DFT-HSE06 predicts that Sn substituting for P in CaAuP (space group P63/mmc) (1 in 8) (remark: doubtful: it includes the strain energy of another functional's geometry) has a substitutional energy of 1.0 eV.
DFT-r2SCAN gives Se incorporated on the Te sublattice (site 1 of 5) in ordered Mg0.4Cd0.4Zn0.2Te (space group Cm) (1 in 15) a substitutional energy of -0.6 eV.
DFT-PBEsol predicts that Al substituting for Sn in La6Sn2NO (space group Fm-3m) (1 in 8) (remark: doubtful) has a substitutional energy of 1.3 eV.
MS-B86bl predicts that Re incorporated on the Cu sublattice in B2 PdCu (space group Pm-3m) (1 in 16) (remark: doubtful: it includes the strain energy of another functional's geometry) has a substitutional energy of 0.9 eV.
SevenNet-l3i5 (machine-learned potential) gives Ag incorporated on the Ti sublattice in HfTiMoSi6 (space group P2) (1 in 4) a substitutional energy of 3.2 eV.
MACE-MPA-0 (machine-learned potential) gives Cd incorporated on the Ag sublattice in KAgF6 (space group R-3m) (1 in 4) a substitutional energy of -0.5 eV.
PET-OMAD-S (machine-learned potential) predicts that In incorporated on the W sublattice in hexagonal WC (1 in 18) has a substitutional energy of 5.0 eV.
DFT (LDA) gives Si incorporated on the Ge sublattice (4-fold site) in ZrCuGe2 (space group P4/nmm) (1 in 16) (remark: doubtful: it includes the strain energy of another functional's geometry) a substitutional energy of -0.1 eV.
MACE-MPA-0+D3(BJ) (machine-learned potential) predicts that Ca substituting for Ba in BaAgBi (space group P63/mmc) (1 in 8) has a substitutional energy of 0.5 eV.
DFT-HSE06 predicts that Th incorporated on the Ce sublattice in CsCeCuS3 (space group Cmcm) (1 in 6) (remark: doubtful: it includes the strain energy of another functional's geometry) has a substitutional energy of -0.4 eV.
MS-B86bl gives Te incorporated on the S sublattice (site 1 of 5) in Cs2Ba3Cu2Sb2S10 (space group P-1) (1 in 20) (remark: doubtful: it includes the strain energy of another functional's geometry) a substitutional energy of 0.5 eV.
DFT-r2SCAN predicts that Al substituting for Ga in Ti4GaSn (space group P-6m2) (1 in 6) has a substitutional energy of 0.2 eV.